First-principles data

DFT-r2SCAN predicts that Sn5Pb4Si3 [P3m1] has a ΔEf of 0.25 eV per atom.
AM05 gives LaLuAl2O6 [P4/mmm] (remark: doubtful: it includes the strain energy of another functional's geometry) a ΔEf of -3.35 eV per atom.
DFT-HSE06 predicts that trigonal Sn₅SiGe₆ [P3m1] (remark: doubtful: it includes the strain energy of another functional's geometry) has a ΔEf of 0.07 eV per atom.
PET-OMAD-S (machine-learned potential) gives trigonal TiVCSi [P3̄m1] a ΔEf of -0.77 eV per atom.